Simulation summary

formula  system  method  result
hydroxylated m-HfO2(-111) with 2.3 terminal and 2.3 bridging OH groups per nm²  band of the O-H stretch of OH bonded to two Hf (3 modes per cell) at the reacting site before the step O-H* + O-Hf(OH)3* → (O)2Hf(OH)2* + H2O (earlier: HfCl4 binds at O-H and loses Cl as HCl, then H2O replaces the grafted group's Cl with OH, releasing HCl (three times)), 1.3 nm² cell  rev-vdW-DF2  mean length of the stretching bonds 0.976 Å
(101) surface of α-cristobalite SiO2 with 4.9 Q³ silanols per nm²  reaction O-Si(SiCl3)Cl2* + H2O2 → O-Si(SiCl3)Cl(OOH)* + HCl (co-reactant's ligand exchange; following O-H* + Si2Cl6 → O-Si(SiCl3)Cl2* + HCl; the grafted Si is bonded to one O of the surface; SiCl3 = trichlorosilyl), 1.63 nm² cell  r2SCAN+rVV10  zero-point correction to the activation barrier (from the adsorbed state) -0.04 eV; zero-point correction to the transition-state energy (relative to the separated reactants) 0.03 eV; zero-point correction to the adsorption energy before reaction 0.08 eV; zero-point correction to the reaction energy (from the separated reactants to the separated products) -0.08 eV